At the PBEsol level, Al2In4As3Sb3 (P3m1, No. 156) shows an elastic stiffness coefficient c44 of 20.17 GPa, a Poisson's ratio (Voigt–Reuss–Hill average) of 0.292, a theoretical Vickers hardness (Hv, empirical model) of 3.702 GPa, a polycrystalline P-wave velocity of 4.011 km/s, a shear sound speed (polycrystalline) of 2.173 km/s and a ΘD (elastic) of 233.9 K.
According to SevenNet-l3i5 (machine-learned potential), Rh2BaSb2 (I4/mmm, No. 139) (remark: doubtful: it relaxed to a cell whose proportions differ from the given one's by over 8%) has an elastic stiffness coefficient c44 of 12.25 GPa, a Poisson's ratio (Voigt–Reuss–Hill average) of 0.396, a polycrystalline P-wave velocity of 3.137 km/s, a shear sound speed (polycrystalline) of 1.301 km/s and a ΘD (elastic) of 150.1 K.
At the PET-MAD-S 1.6 (machine-learned potential) level, ordered HfZn0.5Cd0.5 (P4/mmm, No. 123) (remark: doubtful: it relaxed to a cell whose proportions differ from the given one's by over 8%) shows an elastic stiffness coefficient c44 of 77.27 GPa, a Poisson's ratio (Voigt–Reuss–Hill average) of 0.276, a polycrystalline P-wave velocity of 3.872 km/s, a shear sound speed (polycrystalline) of 2.155 km/s and a ΘD (elastic) of 267.3 K.
At the r2SCAN level, MgLuYAl (F-43m) shows an elastic stiffness coefficient c44 of 68.22 GPa, a Poisson's ratio (Voigt–Reuss–Hill average) of 0.226, a polycrystalline P-wave velocity of 4.561 km/s, a shear sound speed (polycrystalline) of 2.713 km/s and a ΘD (elastic) of 310.2 K.
At the PET-OMAD-S (machine-learned potential) level, SrMg2AuGa (I4mm) shows an elastic stiffness coefficient c44 of 22.90 GPa, a Poisson's ratio (Voigt–Reuss–Hill average) of 0.344, a polycrystalline P-wave velocity of 3.431 km/s, a shear sound speed (polycrystalline) of 1.673 km/s and a ΘD (elastic) of 195.8 K.
At the SevenNet-l3i5 (machine-learned potential) level, CuCo2Ta (P4/mmm, No. 123) shows an elastic stiffness coefficient c44 of 92.83 GPa, a Poisson's ratio (Voigt–Reuss–Hill average) of 0.357, a polycrystalline P-wave velocity of 5.043 km/s, a shear sound speed (polycrystalline) of 2.376 km/s and a ΘD (elastic) of 343.4 K.
At the PET-OMat-S (machine-learned potential) level, Mg2SiGeAs4 (I-4, No. 82) shows an elastic stiffness coefficient c44 of 38.36 GPa, a Poisson's ratio (Voigt–Reuss–Hill average) of 0.283, a polycrystalline P-wave velocity of 4.916 km/s, a shear sound speed (polycrystalline) of 2.704 km/s and a ΘD (elastic) of 307.5 K.
According to SevenNet-l3i5+D3(BJ) (machine-learned potential), YGaCO (R-3m) has an elastic stiffness coefficient c44 of 76.38 GPa, a Poisson's ratio (Voigt–Reuss–Hill average) of 0.277, a polycrystalline P-wave velocity of 6.677 km/s, a shear sound speed (polycrystalline) of 3.711 km/s and a ΘD (elastic) of 515.7 K.
At the PET-MAD-S 1.6 (machine-learned potential) level, Mg4PbSeTe4 (I4/mmm, No. 139) shows an elastic stiffness coefficient c44 of 27.17 GPa, a Poisson's ratio (Voigt–Reuss–Hill average) of 0.232, a polycrystalline P-wave velocity of 3.966 km/s, a shear sound speed (polycrystalline) of 2.343 km/s and a ΘD (elastic) of 257.6 K.
According to r2SCAN, chalcopyrite AlAgSe2 (I-42d, No. 122) has an elastic stiffness coefficient c44 of 21.44 GPa, a Poisson's ratio (Voigt–Reuss–Hill average) of 0.365, a polycrystalline P-wave velocity of 4.102 km/s, a shear sound speed (polycrystalline) of 1.893 km/s and a ΘD (elastic) of 218.4 K.
At the PBEsol level, IrRu5 (P-62m, No. 189) shows an elastic stiffness coefficient c44 of 199.3 GPa, an intraband plasma frequency ωp (isotropic average) of 7.778 eV, an ab-plane unscreened plasma frequency of 7.490 eV, a ħω_p,c of 8.323 eV, an orientationally averaged ρλ figure of merit of 5.275 10⁻¹⁶ Ω m² and a basal-plane resistivity scaling figure of merit (ρ0λ) of 5.745 10⁻¹⁶ Ω m².
At the PET-OMAD-S (machine-learned potential) level, Ta2NbMo3 (R-3m) shows an elastic stiffness coefficient c44 of 52.09 GPa, a Poisson's ratio (Voigt–Reuss–Hill average) of 0.376, a polycrystalline P-wave velocity of 4.901 km/s, a shear sound speed (polycrystalline) of 2.183 km/s and a ΘD (elastic) of 285.5 K.